Computed values

Task: estimate the GFN1-xTB (tight binding) result for rhombohedral Ga4AlNAs4 (R3m).
Answer: volume per atom 21.3 A^3/atom

Task: estimate the PBE result for rhombohedral RuCo3 (R-3m) ((0001) in-plane biaxial strain of -1%).
Answer: magnetic moment per atom 1.04 μB per atom